Q: What does HSE06 give for a substitutional Ca impurity at the Y site (next to 12 Si) in hexagonal Rh1 Si3 Y2 (space group P63/mmc, no. 194) (1 out of 8) (remark: doubtful: it includes the strain energy of another functional's geometry)?
A: The substitution energy is 1.36 eV.

Q: What does PBEsol give for Co substituting for Zn in Ni6Zn2N (space group P4/mmm) (1 in 8)?
A: The substitution energy is 1.32 eV.